* the aqueous cleavage of the Ge-H bond of GeH(GeH3)F-H (a cluster model of germanium) by OH⁻, 3 further explicit waters, etchant at 1 mol/L, associative path: r2SCAN-D4/SMD//B3LYP-D4 (remark: this method missed its lab check; the change with temperature is unreliable; rough, as its top isn't a saddle; ωB97M-V's barriers for Ge and SiGe are far above those from measured etch rates) log₁₀(k_TST/s⁻¹) per bond (80 °C, [etchant] = 1 M) -1.7
* a-In–Ga–Zn–O with cation ratio In:Ga:Zn = 1:3:2, Ga atom (bonded to 4 O; 3.67 Å from the defect) at an O vacancy holding one H (charge -1; as H on metal; the missing O was bonded to 3 Ga; nearest metals Ga at 1.4 Å, In at 2.1 Å, Zn at 2.4 Å, Ga at 3.3 Å and Ga at 3.4 Å): LAK on r2SCAN geometries (remark: such values missed their lab check; a learned potential made the glass; metals trap two of the electrons, and in HSE06 such forms are almost never as stable as charge +1) ⁷¹Ga QCC (C_Q) -17.3 MHz
* Y5Al3C4 [No. 127], relaxed using the r2SCAN functional: r2SCAN+SOC + Boltzmann transport with a constant mean free path (remark: not checked against measurements) orbital magnetoresistance with the field perpendicular to the current (three-axis average, field × mean free path = 100 T nm) 2.4 %, orbital magnetoresistance with the field perpendicular to the current (three-axis average, field × mean free path = 1000 T nm) 45 %, ordinary (orbital) longitudinal magnetoresistance averaged over three axes at a field–mean-free-path product of 100 T nm 0.41 %, ordinary (orbital) longitudinal magnetoresistance averaged over three axes at a field–mean-free-path product of 1000 T nm 6.4 %
* gas-phase dissociative ionization e⁻ + HCOOMe → OCH3 + HCO⁺ + 2 e⁻, parent molecule: methyl formate: r2SCAN-D4//ωB97X-D3(BJ) reaction threshold energy from thermochemistry at 0 K 12.49 eV
* acac adsorbed on Mo(111), acac: acetylacetonate: RPBE//rev-vdW-DF2 (remark: the same calculation in rev-vdW-DF2 missed its lab check) formation energy referenced to gas-phase CH4, H2O and H2 4.76 eV
* OH-terminated amorphous HfO2 (6.7 OH nm⁻²), reaction O-H* + HfCp2Cl2 → O-Hf(C5H5)2Cl* + HCl (HfCp2Cl2 = dichlorobis(cyclopentadienyl)hafnium) at a full inhibitor layer of butanethiol (bound by BuSH + OH* → C4H9S* + H2O; 3.3 per nm²), A = 1.19 nm², P = 10 Pa: transition-state theory on optB88-vdW//r2SCAN+rVV10 (remark: not checked against measurements; from a constrained structure, not a true saddle; one patch of a glass that a learned potential made; the products lie above the transition state; the top may be a constrained point on the way into the layer; with estimated vibrations) log10 of the rate constant from the adsorbed state in s⁻¹ at 250 °C -4.7
* AlHMe2 adsorbed on fluorinated α-Al2O3(0001), with 15.3 bridging F per nm², adsorbed without dissociation, 0.73/nm²: ωB97M-V//r2SCAN+rVV10 (remark: not checked against measurements; counts from the monomer, though the vapour can be largely dimers) ΔE_ads (negative means binding) -0.41 eV
* gas-phase dissociative electron attachment e⁻ + SiMe(vinyl) → Si(vinyl) + CH3⁻: r2SCAN-D4//ωB97X-D3(BJ) (remark: not checked against measurements) reaction threshold energy from thermochemistry at 0 K 2.97 eV
* the gas-phase dissociative ionization e⁻ + IrMeCl2 → IrCl2⁺ + CH3 + 2 e⁻: CCSD(T)//ωB97X-D3(BJ) (remark: not checked against measurements) reaction threshold energy from thermochemistry at 0 K 12.33 eV
* ligand-exchange pathway from MoO2Cl2 + Al(CH3)3 to MoO2(CH3)Cl + Al(CH3)2Cl in the gas phase: ωB97X-D3(BJ) Mo–Cl bond distance (reacting bond, first reactant) 2.24 Å, MBO(Mo–Cl) for the reacting bond in the first reactant 1.00, Hirshfeld stockholder charge of the first reactant's molybdenum atom 0.89 e, bond distance d(Al–C) (reactant 2, reacting bond) 1.96 Å, Al–C Mayer bond order in the second reactant (reacting bond) 1.05, Al Hirshfeld charge (reactant 2) 0.59 e
* NbAs [No. 109], isolated [110] nanowire with a diameter of 0.43 nm, made, 4 atoms per unit cell, composition Nb2As2: r²SCAN (remark: magnetic here, unlike the bulk, perhaps spuriously) electronic density of states at the Fermi energy, N(EF) 0.259 states/(eV atom)
* B2H6 on substrate-free graphene, adsorbed without dissociation, 0.77/nm²: rev-vdW-DF2//r2SCAN+rVV10 (remark: not checked against measurements) ΔE_ads (negative means binding) -0.25 eV
* In at the Mo(110)/α-Al2O3(0001) coincidence interface with Al-terminated α-Al2O3, one impurity atom per 0.77 nm², near-coincidence match of 11:4 surface cells, in-plane rotation 7.1°, misfit accommodated by straining Al2O3 2.4% and -3.9%: PBEsol (remark: the same calculation in r2SCAN missed its lab check; an idealized interface, with no sites tried inside the Al2O3; the cell's two interfaces act on each other across the thin layer) Rice-Wang ΔW_sep per solute, solute retained on the cleaved Mo surface (< 0 embrittling) -1.73 eV
* H atom transfer from adsorbed SiHCl3 to the Si-terminated NiSi2(111) surface, leaving SiCl3*: RPBE//rev-vdW-DF2 (remark: not checked against measurements) reaction energy at infinite separation of the adsorbed species -0.62 eV
* dissociation of adsorbed WH into adsorbed W and H on W(110): RPBE//rev-vdW-DF2 (remark: this method puts whole depositions too far uphill) reaction energy at infinite separation of the adsorbed species -0.27 eV
* V4O7 [P-1]: RPBE//rev-vdW-DF2 (remark: not checked against measurements; open d shells are described poorly without a U) ΔfH at T = 298 K, harmonic, referenced to V(s) + O2(g) at p(O2) = 1 bar -2.161 eV/atom